rev-vdW-DF2 predicts that solid Nb(C5Me5)(C7H7) (C7H7 has SMILES C1=CC=C[CH-]C=C1) (molecular crystal, space group Pnma, 4 formula units per primitive cell, hypothetical packing copied from the Ta analogue, an ordered model of a disordered crystal) has a mean distance between bonded niobium and carbon atoms of 2.350 Å, a shortest non-bonded C...H distance between molecules of 2.78 Å, a shortest H···H contact between neighboring molecules of 2.25 Å and a shortest C···C contact between neighboring molecules of 3.52 Å.